DFT (r2SCAN) run on ZnTa₂N₄ [Ima2, No. 46] finished: ΔHf = -1.0 eV per atom
DFT (r2SCAN) run on AgTiVO₅ [P2₁2₁2₁, No. 19] finished: ΔHf = -2.4 eV per atom
r2SCAN+rVV10 run on LiAsSe₂ [Pc, No. 7] finished: ΔHf = -0.6 eV per atom
DFT (r2SCAN) run on SrSc3As3 [P63/mmc] finished: ΔHf = -1.1 eV per atom
DFT (r2SCAN) run on FeRhAl₂ [Pmmn, No. 59] finished: ΔHf = -0.7 eV per atom
r2SCAN+rVV10 run on AlTiNS₂ [P-3m1, No. 164] finished: ΔHf = -1.5 eV per atom
r2SCAN+rVV10 run on Sc₂S₃ [R-3c, No. 167] finished: ΔHf = -2.2 eV per atom; vs observed: Sc2S3 (Fddd): formation enthalpy -1171.5 kJ/mol (298 K)
r2SCAN+rVV10 run on Ti₄CO₂ [R3m, No. 160] finished: ΔHf = -1.9 eV per atom
r2SCAN+rVV10 run on MgCo₂P₂ [I4/mmm, No. 139] finished: ΔHf = -0.6 eV per atom
DFT (r2SCAN) run on Hf2Ta4W6Si [R-3m] finished: ΔHf = -0.1 eV per atom
DFT (r2SCAN) run on Sr₃Al₄P₂ [P-4m2, No. 115], spin polarisation off finished: ΔHf = -0.7 eV per atom
r2SCAN+U run on YCrSbO₆ [P-31c, No. 163] finished: ΔHf = -2.5 eV per atom
DFT (r2SCAN) run on Nb₄Si₃ [C2/c, No. 15] finished: ΔHf = -0.7 eV per atom
DFT (r2SCAN) run on CoIr [R-3m, No. 166] finished: ΔHf = 0.0 eV per atom
r2SCAN+U run on LaFeF6 [C2/m] finished: ΔHf = -3.6 eV per atom
DFT (r2SCAN) run on V₂CuSn [P-1, No. 2] finished: ΔHf = -0.1 eV per atom